Calculated properties

[PET-MAD-S 1.6 (machine-learned potential)] ordered PbSnSTe0.5Se0.5 (Pm), (1+1) SL: formation energy = -0.5 eV atom⁻¹